LiMnScS3 in P6322 by r2SCAN+rVV10 → largest altermagnetic splitting 0.43 eV, mean altermagnetic splitting 0.099 eV, lead of the best altermagnetic order over the best other 25.7 meV per magnetic atom